Calculations on single Sr atom on suspended graphene with a hexavacancy (one C6 ring missing) whose 6 rim atoms are each saturated with one F (relaxed adsorption geometry) with r2SCAN+rVV10 (remark: the spin state depends on the k-mesh) yield a local magnetic moment on the Sr atom from Hirshfeld partitioning of 0.00 Bohr magnetons and a spin moment of the whole cell (N↑ − N↓) of 0.0 Bohr magnetons.